Simulation summary

[r2SCAN+SOC] tetragonal Ca3W2N6 (I4/mmm, tetragonal), (101) surface plane, 3.8 Å film: electron affinity χ = 2.41 eV
[r²SCAN] CsTiO6I (P312): length of lattice vector a = 5.185 Å, cell parameter along the c axis = 6.770 Å
[HSE] La8CoCu2 (C2/m): DOS near E_F (about ±0.4 eV) = 0.888 states/eV per atom
[GGA-PBEsol] monoclinic Ba4Sr2Ca3 (C2/m, monoclinic), (010) surface plane, 7.0 Å film: surface energy γ = 0.42 J m-2
[TASK] tetragonal potassium magnesium chloride (KMgCl3) (P4/mbm, tetragonal), V_Cl^{0} (4-fold site), 40-atom cell: total spin magnetic moment of the cell = 1 μ_B, maximum site-projected spin moment = 0.036 μ_B
[HSE06+D3] orthorhombic Sc2S2BrI (Pmm2, orthorhombic), two-dimensional (2D) nanosheet, 2 layers: calculated minimum direct band gap = 2.814 eV, directionally averaged hole effective mass (harmonic mean) = 0.360 m_0
[LDA] monoclinic ordered In0.25Ga0.75Se (Cm, monoclinic), two-dimensional (2D) nanosheet, 1 layer (remark: doubtful: it includes the strain energy of another functional's geometry): ΔH_f = -0.50 eV per atom
[HSE] monoclinic Na2AlScSe4 (P2/m, monoclinic): volume per atom = 22.1 Å³ per atom
[M06-SX] trigonal Ga4Al4TeSe3S4 (P3m1, trigonal) (remark: doubtful: it includes the strain energy of another functional's geometry): enthalpy of mixing ΔH_mix from the P3m1 end members GaAlTeS and GaAlSeS = 1.550 meV atom⁻¹
[r2SCAN+D3(BJ)] rhombohedral Ba2Pt2Al (R-3m, rhombohedral): ΔH_f = -0.79 eV per atom
[TASK] NaH3N2C2O3 (P21/m), F substituting for O (site 1 of 3), 1 in 12: total spin magnetic moment of the cell = 0.998 μ_B, maximum site-projected spin moment = 0.499 μ_B
[GAM] trigonal NaSrCuF6 (P312, trigonal), Sr_i^{0}, 27-atom cell: calculated largest gap near E_F = 3.792 eV, calculated energy gap between occupied and unoccupied states = 0.123 eV
[LDA] tetragonal Pt3Cu2Al10 (I4/mmm, tetragonal), Co_Cu, 1 in 4: DOS near E_F (about ±0.4 eV) = 0.401 states/eV per atom
[GGA-PBEsol] HgSb2, (110) slab, about 10 Å thick, with As for the outermost Sb: workfunction = 4.66 eV
[GGA-PBEsol] tetragonal V3Cr2 (I4/mmm, tetragonal), Cu_Cr, 1 in 10: DOS near E_F (about ±0.4 eV) = 0.971 states/eV per atom
[vdW-DF3-opt1] W2TiMoS8 (P3m1), neutral S vacancy (site 6 of 8), 48-atom cell, from the pure elements (remark: doubtful: it includes the strain energy of another functional's geometry): defect formation energy = 3.63 eV
[r²SCAN] trigonal HgSnS (P3m1, trigonal), (11-20) surface plane, 5.9 Å film: electron affinity χ = 3.43 eV
[GGA-PBEsol] tetragonal IrPt8 (I4/mmm, tetragonal), (001) surface plane, 7.8 Å film: surface energy γ = 2.29 J m-2
[HSE] trigonal Ba3Fe2InO9 (P-3m1, trigonal), V_Fe^{0}, 30-atom cell (remark: doubtful): total spin magnetic moment of the cell = 8.286 μ_B
[WC] orthorhombic ordered Mg0.5Hg0.5S (Pmn21, orthorhombic) (remark: doubtful): directionally averaged hole effective mass (harmonic mean) = 0.587 m_0
[GGA-PBEsol] HfCo2Ga (P63/mmc), neutral Ga interstitial, 32-atom cell, from the pure elements: defect formation energy = -0.64 eV
[HSE] monoclinic In6P5As (Pm, monoclinic): calculated largest gap near E_F = 1.166 eV, calculated energy gap between occupied and unoccupied states = 1.166 eV
[HSE] tetragonal Zr2PdS4 (I41/amd, tetragonal): calculated energy gap between occupied and unoccupied states = 0.151 eV
[PBEsol+SOC] Rh2Ni3, (0001) slab, about 10 Å thick ({111} on the underlying cubic axes), with Cu for the outermost Ni: DOS near E_F (about ±0.2 eV) = 1.269 states/eV per atom, maximum site-projected spin moment = 0.719 μ_B, largest single-atom μ_orb (magnitude) = 0.067 μ_B